Computed values

- (11-20)-oriented As2 Cu1 Pd1 Sr2 surface (P-6m2, No. 187), 6.3 Å thick: HSEsol mean density of states in a window of roughly ±0.2 eV centred on EF 0.311 states/eV per atom
- SnAs (tin arsenide) (I4mm, No. 107), (100) surface plane, 9.9 Å thick: r2SCAN+rVV10 mean density of states in a window of roughly ±0.2 eV centred on EF 0.583 states/eV per atom
- (110)-oriented Ir5 Ru4 surface (I4/mmm, No. 139), 11.4 Å thick: rMS-RPBEl mean density of states in a window of roughly ±0.2 eV centred on EF 1.138 states/eV per atom
- (100)-oriented Ba2 In1 Mg6 surface (C2/m, No. 12), 10.6 Å thick: DFT-PBEsol (remark: doubtful) mean density of states in a window of roughly ±0.2 eV centred on EF 0.737 states/eV per atom
- (110)-oriented Nb1 O4 Ti1 surface (I41md, No. 109), 7.1 Å thick: DFT-HSE06 mean density of states in a window of roughly ±0.2 eV centred on EF 0.135 states/eV per atom
- Mo5 V1 (Cmmm, No. 65): vdW-DF3-opt2 mean density of states in a window of roughly ±0.2 eV centred on EF 0.552 states/eV per atom
- Ti4AuAsN2 (P-6m2): rev-vdW-DF2 mean density of states in a window of roughly ±0.2 eV centred on EF 0.472 states/eV per atom
- VRh (P4/mmm), (101) surface, 8.7 Å film: rev-vdW-DF2 mean density of states in a window of roughly ±0.2 eV centred on EF 1.255 states/eV per atom